DFT results

Crystal & Space group & Method & Result \\
\hline
Nb$_6$AlSi$_2$C$_3$ & Cmcm & r2SCAN & D$_{calc}$ 6.657 g/cm³; average nearest-neighbor distance 2.308 Å; lattice parameter a 9.493 Å; cell parameter along the b axis 5.480 Å; unit cell dimension c 12.98 Å; mean bond length at the Al site for 12-fold coordination 2.957 Å \\
ordered CaPb$_2$Te$_{0.5}$Se$_{1.5}$S & Pmm2 & HSE06 & D$_{calc}$ 6.498 g/cm³; average nearest-neighbor distance 2.969 Å; lattice parameter a 4.285 Å; cell parameter along the b axis 6.153 Å; unit cell dimension c 12.96 Å; mean bond length at the Te site for 6-fold coordination 3.165 Å \\
TaNb$_2$Si$_5$Ge & P1 & r2SCAN & D$_{calc}$ 7.243 g/cm³; average nearest-neighbor distance 2.571 Å; lattice parameter a 4.817 Å; cell parameter along the b axis 4.823 Å; unit cell dimension c 6.605 Å; mean bond length at the Ge site for 10-fold coordination 2.721 Å \\
Sr$_4$Ru$_2$CoNiSi$_4$ & I$\bar{4}$2m & r2SCAN & D$_{calc}$ 4.485 g/cm³; average nearest-neighbor distance 2.603 Å; lattice parameter a 5.706 Å; unit cell dimension c 17.80 Å; mean bond length at the Co site for 4-fold coordination 2.282 Å; mean bond length at the Ni site for 4-fold coordination 2.364 Å \\
Hf$_6$CoIn$_2$ & P$\bar{6}$2m & r2SCAN & D$_{calc}$ 12.16 g/cm³; average nearest-neighbor distance 2.795 Å; lattice parameter a 7.999 Å; unit cell dimension c 3.351 Å; mean bond length at the Hf site for 2-fold coordination 2.770 Å \\
ScAlGeSe & I-4m2 & r2SCAN & D$_{calc}$ 4.585 g/cm³; average nearest-neighbor distance 2.649 Å; lattice parameter a 5.502 Å; unit cell dimension c 10.70 Å; mean bond length at the Sc site for 6-fold coordination 2.743 Å; mean bond length at the Al site for 6-fold coordination 2.709 Å \\
ordered Ba$_{0.75}$Sr$_{0.25}$CuO$_2$ & Cm & PBEsol & D$_{calc}$ 5.858 g/cm³; average nearest-neighbor distance 2.047 Å; lattice parameter a 7.698 Å; cell parameter along the b axis 7.977 Å; unit cell dimension c 8.370 Å; lattice parameter β (conventional cell) 103.4 ° \\
HfTiN2Se & C2/m & r2SCAN & D$_{calc}$ 7.903 g/cm³; average nearest-neighbor distance 2.176 Å; lattice parameter a 14.34 Å; cell parameter along the b axis 3.536 Å; unit cell dimension c 6.061 Å; lattice parameter β (conventional cell) 114.3 ° \\
BaSeS & Cc & PBEsol & D$_{calc}$ 4.561 g/cm³; average nearest-neighbor distance 2.575 Å; lattice parameter a 9.307 Å; cell parameter along the b axis 4.794 Å; unit cell dimension c 9.128 Å; lattice parameter β (conventional cell) 117.4 ° \\
Zr$_5$Te$_2$S$_2$ & C2/m & r2SCAN & D$_{calc}$ 6.332 g/cm³; average nearest-neighbor distance 2.719 Å; lattice parameter a 14.69 Å; cell parameter along the b axis 3.712 Å; unit cell dimension c 9.959 Å; lattice parameter β (conventional cell) 131.5 ° \\
Th$_4$Cu$_3$AgAs$_4$O$_4$ & I$\bar{4}$2m & r2SCAN & D$_{calc}$ 9.671 g/cm³; average nearest-neighbor distance 2.456 Å; lattice parameter a 5.634 Å; unit cell dimension c 17.20 Å; mean bond length at the Cu site for 4-fold coordination 2.524 Å; mean bond length at the Ag site for 4-fold coordination 2.601 Å \\
YTi$_2$Ni$_9$ & R$\bar{3}$m & r2SCAN & D$_{calc}$ 7.817 g/cm³; average nearest-neighbor distance 2.435 Å; lattice parameter a 4.758 Å; unit cell dimension c 23.17 Å; mean bond length at the Ti site for 16-fold coordination 2.819 Å \\